Simulation summary

At the HSE06 level, the (10-10) facet of Co1 W1 (P63/mmc, No. 194) (8.3 Å film) shows a N(E) within ~0.2 eV of EF of 0.465 states/eV per atom.
At the r2SCAN level, the (10-11) facet of C3 Cr2 Ti2 (R-3m, No. 166) (5.1 Å film) shows a N(E) within ~0.2 eV of EF of 0.562 states/eV per atom, a spin polarisation in the vicinity of the Fermi level of -17.42 % and a largest atomic spin magnetic moment of 1.715 μB.
At the r2SCAN level, the (110) facet of Cu1 In1 Sn2 (P4/mmm, No. 123) (11.3 Å film) shows a N(E) within ~0.2 eV of EF of 0.453 states/eV per atom.
According to r2SCAN, the (10-10) facet of B6 Hf1 V2 (P6/mmm, No. 191) (9.1 Å film) has a N(E) within ~0.2 eV of EF of 0.259 states/eV per atom.
At the PBEsol level, a (001)-cut slab of Ca4 La1 Se5 (about 15 Å thick ({100} on the underlying cubic axes), with Sr for the outermost Ca) shows a N(E) within ~0.2 eV of EF of 0.162 states/eV per atom.
At the LDA level, La1 Sc1 Se2 (R-3m, No. 166) shows a N(E) within ~0.2 eV of EF of 0.550 states/eV per atom and an average electron speed at the Fermi level of 5.605 10⁵ m/s.
According to r2SCAN, Co1 Ir2 (I4/mmm, No. 139) has a N(E) within ~0.2 eV of EF of 1.083 states/eV per atom, an average electron speed at the Fermi level of 4.159 10⁵ m/s, a spin polarisation in the vicinity of the Fermi level of -3.95 % and a largest atomic spin magnetic moment of 1.821 μB.
According to vdW-DF-C09, the (100) facet of Ag1 Al1 (C2/m, No. 12) (4.1 Å film) (remark: doubtful) has a N(E) within ~0.2 eV of EF of 0.464 states/eV per atom.
At the HISS level, Al4 Ca1 (I4/mmm, No. 139) shows a N(E) within ~0.2 eV of EF of 0.233 states/eV per atom.
At the PBEsol level, Ir1 Rh3 (Pm-3m, No. 221) shows a N(E) within ~0.2 eV of EF of 1.229 states/eV per atom and an average electron speed at the Fermi level of 5.208 10⁵ m/s.
At the LDA level, the (100) facet of Cu2 In1 Sn1 (Pmmn, No. 59) (4.1 Å film) (remark: doubtful) shows a N(E) within ~0.2 eV of EF of 0.571 states/eV per atom.
According to HSE06, the (100) facet of Cu2 La4 O1 (I4/mmm, No. 139) (12.3 Å film) has a N(E) within ~0.2 eV of EF of 0.730 states/eV per atom.
At the rVV10 level, a free-standing 2D crystal of Cl2 O1 Os1 (Immm, No. 71) (3 layers) shows a N(E) within ~0.2 eV of EF of 0.234 states/eV per atom.
According to r2SCAN+rVV10, the (11-20) facet of Co1 Ge2 Pd1 Si2 (R3m, No. 160) (4.0 Å film) has a N(E) within ~0.2 eV of EF of 0.419 states/eV per atom.
At the r2SCAN+D3(BJ)+SOC level, the (11-20) facet of Ag1 Ge2 La2 Pd1 (P-6m2, No. 187) (4.4 Å film) shows a N(E) within ~0.2 eV of EF of 0.957 states/eV per atom.
At the PBEsol+SOC level, Al5 Co1 (P-3m1, No. 164) shows a N(E) within ~0.2 eV of EF of 0.461 states/eV per atom, a largest atomic spin magnetic moment of 0.559 μB and a maximum on-site orbital magnetic moment (absolute value) of 0.018 μB.